Task: estimate the rev-vdW-DF2 result for the molybdenum vanadium sulfide MoVS$_4$ (P$\bar{6}$m2).
Answer: density of states within about 0.2 eV of the Fermi energy 0.344 states/eV per atom, spin polarisation near the Fermi level -32.91 % and maximum local spin moment 0.649 μB

Q: What does DFT-PBEsol give for Ti2NbN3 (I4/mmm) (+2.25% biaxial strain in the (001) plane)?
A: The calculated bandgap is 0.00 eV.